Computed values

At the transition-state theory on RPBE//r2SCAN+rVV10 level, the reaction H(g) + Br* → HBr(g) (abstraction by a radical) at a surface Si atom on bromine-terminated Si(001)-2×1 surface (surface cell area 2.36 nm²) (remark: r2SCAN+rVV10 missed its lab check on barriers) shows a log10 of the gas-surface reaction rate in s⁻¹ per free site at a reactant gas pressure of 1 Torr and 400 °C of 4.9, a log10 of the gas-surface reaction rate in s⁻¹ per free site at a reactant gas pressure of 1 Torr and 600 °C of 5.1, a log10 of the gas-surface reaction rate in s⁻¹ per free site at a reactant gas pressure of 1 Torr and 800 °C of 5.3 and a log10 of the gas-surface reaction rate in s⁻¹ per free site at a reactant gas pressure of 1 Torr and 1000 °C of 5.4.
At the transition-state theory on HSE06-D3(BJ)//r2SCAN+rVV10 with a CCSD(T) cluster correction level, the etch step (*O)Si(CH3)3 + HF(g) → *OH + SiF(CH3)3(g) (HF breaking the last Si-O back bond) on α-cristobalite SiO2(101) with 4.9 single silanols per nm² (1.63 nm² cell) (remark: r2SCAN+rVV10 missed its lab check on barriers; a lower path may exist) shows a log₁₀[r(1 Torr, 25 °C)/s⁻¹] for reaction from the gas phase (r per free site) of -15.2, a log₁₀[r(1 Torr, 250 °C)/s⁻¹] for reaction from the gas phase (r per free site) of -7.8, a log₁₀[r(1 Torr, 600 °C)/s⁻¹] for reaction from the gas phase (r per free site) of -3.7, a log10(k/s⁻¹) for barrier crossing from the adsorbed state at 25 °C of -13.6, a log10(k/s⁻¹) for barrier crossing from the adsorbed state at 250 °C of -2.2 and a log10(k/s⁻¹) for barrier crossing from the adsorbed state at 600 °C of 3.9.